1. Ag2Zn3Al2 (C2/m), neutral zinc-on-silver antisite defect (ZnAg), 28-atom host supercell, chemical potentials taken from the elemental phases: r2SCAN formation enthalpy 0.08 eV
2. Ta2CS2, neutral C vacancy in a sheet, 35-atom cell, from the pure elements: r2SCAN (remark: doubtful) formation enthalpy 2.31 eV
3. NiSe2, neutral selenium-on-nickel antisite defect (SeNi) in a sheet, Se-rich environment, 36 atoms per supercell: MACE-MPA-0 (machine-learned potential) formation enthalpy 0.53 eV
4. MgTi2Pd4Zn (R-3m), neutral palladium vacancy (VPd) (14-fold site), 32-atom host supercell, chemical potentials taken from the elemental phases: SCAN+rVV10 (remark: doubtful: it includes the strain energy of another functional's geometry) formation enthalpy 1.84 eV
5. LaBiRu2O6 (R3), neutral oxygen vacancy (VO) (5-fold site), 30-atom host supercell, chemical potentials taken from the elemental phases: PBEsol formation enthalpy 3.39 eV
6. LaAl4 (I4/mmm), neutral B interstitial, 25-atom cell, La-rich: PBEsol formation enthalpy 1.83 eV
7. Sn12GeSiO16 (P3m1), neutral Sn interstitial, 30-atom cell, from the pure elements: r2SCAN formation enthalpy 2.53 eV
8. MgZr3Rh4 (R-3m), neutral magnesium vacancy (VMg), 32-atom host supercell, chemical potentials taken from the elemental phases: PET-OMAD-S (machine-learned potential) formation enthalpy 2.10 eV